DFT results

Cu2ZnSiS3Se in Cm, No. 8, (010) facet, 14.8 Å thick by r2SCAN+D3(BJ) => EA 3.9 eV
Zr3Fe in P4/mmm, No. 123, (110) facet, 6.8 Å thick by HSE06 (remark: doubtful) => magnetic moment 0.2 μB per atom
ScPt2Ag in I4/mmm, Cu substituting for Ag, 1 in 8 by r2SCAN+SOC (remark: doubtful: it includes the strain energy of another functional's geometry) => substitutional energy -0.2 eV
Nb3B2 in P4/mbm, No. 127, point defect Ge_Nb (6-fold site), 1 of 18 replaced by PBEsol => substitutional energy 3.4 eV